Crystal, Symmetry, Case, Functional, Remark, Electron effective mass [m_e], experimental value
BaGa2HfO6, P4/mmm, -, DFT-r2SCAN, -, 0.61, -
Cd2HgZnS4, Pm, +1.5% isotropic strain within the (001) plane, DFT-r2SCAN, -, 0.13, -
BaAl2ZrO6, P21/c, -, DFT-PBEsol, -, 0.48, -
cubic tungstic oxide, -, P = 10 GPa, MN12-SX, doubtful, 0.27, "WO3 (P21/c) at ambient pressure: electron mass = 0.9 m_e (298 K, approximate value)"
Cu3TaS3Te, R3m, "ε_[1-100] = -2%, uniaxial", SCAN+rVV10, -, 1.08, -
KCdCO3Cl, P-6m2, -, DFT-PBEsol, -, 0.34, -
AgAlSTe, I2_12_12_1, -, DFT-PBEsol, -, 0.17, -
cesium cyanide (CsCN), Pmmn, -, r2SCAN-L, -, 1.00, -
FeNb2S6, Cm, "ε_[010] = +0.8%, uniaxial", MS0, -, 0.51, -
9R-zinc(II) sulfide, R3m, -, DFT-r2SCAN, -, 0.20, ZnS (phase not stated): electron mass = 0.28 m_e (300 K)
LiAgPb2S3, Cm, -, HSE12s+SOC, -, 0.31, -
MgZn4S3Se2, Imm2, -, vdW-DF2, -, 0.15, -
La4PtO8, Cmmm, -, DFT-PBEsol, -, 0.58, -
hafnium dioxide (HfO2), Pa-3, keeping the PtO2 lattice, DFT-r2SCAN, -, 0.58, -
Cs2Se5, C2/m, -, DFT-HSE06, -, 0.48, -
ordered Rb0.8Na0.2H, R-3m, -, DFT-PBEsol, doubtful, 0.48, -
YBO2Se, Cmc2_1, "ε_[010] = -1.2%, uniaxial", DFT-HSE06, -, 1.22, -
PbTiGeO5, C2/c, -, DFT-r2SCAN, -, 1.21, -
CdSnZn2O4, Pmm2, -, DFT-r2SCAN, -, 0.36, -
Bi2Sb2STe5, R3m, "ε_[11-20] = -1%, uniaxial", DFT (LDA), -, 0.20, -
Rb2PbHfSe4, P2/m, -, DFT-PBEsol, doubtful, 0.51, -
Ca3Hf2S7, I4/mmm, -, BLYP, doubtful: the gap is so narrow that the bands may be inverted, 0.25, -
C4H3RuO4P, Cc, -, r2SCAN+rVV10, doubtful, 4.23, -
yttrium orthovanadate (YVO4), I4_1/amd, -, DFT-HSE06, -, 1.08, -